Crystal  Space group  Functional  Remark  E_f [eV per atom]  experiment
Ga2Ge2Te7  C2/m  r²SCAN-L  doubtful: it includes the strain energy of another functional's geometry  0.05  -
Ba5CuZn4  P4/mmm  GAM  -  0.04  -
Y2Pt4PbGa  P312  SevenNet-l3i5 (machine-learned potential)  -  -0.93  -
RhAsS  Pmn21  PBEsol  -  -0.67  -
Pd4In3Sn2Sb  P3m1  vdW-DF-C09  -  -0.36  -
Sc2TiO5  Cmcm  r2SCAN  -  -3.69  -
LuIn4  P2_1/m  optB86b-vdW  doubtful: it includes the strain energy of another functional's geometry  -0.22  -
FeI3  R-3  HSE06  doubtful: it includes the strain energy of another functional's geometry  -0.51  -
NaCrS2  P-3m1  LDA  -  -1.07  -
Pb3Cd2S3Te2  R3m  mBEEF  doubtful: it includes the strain energy of another functional's geometry  -0.45  -
W2RuCo2Si4  P3m1  SCAN  doubtful: it includes the strain energy of another functional's geometry  -0.23  -
Ti3NbMn4  C2/m  PBEsol  -  -0.27  -
B7P3As2Sb2  R3m  PBEsol  -  0.03  -
RaSiCl6  R-3  PBEsol  -  -1.65  -
InSbCl6  C2/m  PET-MAD-S 1.6 (machine-learned potential)  -  -1.09  -
MnCr5  Cmmm  RPA@r²SCAN  -  0.02  -
HfZr2In  P4/mmm  PBEsol  -  -0.26  -
Al2Ni  Pnma  MACE-MPA-0 (machine-learned potential)  -  -0.46  -
RbFeSe2  C2/c  r2SCAN  doubtful: it includes the strain energy of another functional's geometry  -0.93  -
W4PtGaS8  F-43m  PBEsol  -  -0.55  -
Ag4Sn  R-3m  PBEsol  -  0.06  -
SrCaIr2O6  C2/m  r2SCAN  -  -1.87  -
C40 NbSi2  P6_222  PET-OMat-S (machine-learned potential)  -  -0.54  formation enthalpy -138.1 kJ/mol (hexagonal, 298 K)
YInSe3  R3m  PET-OMAD-S+D3(BJ) (machine-learned potential)  -  -1.14  -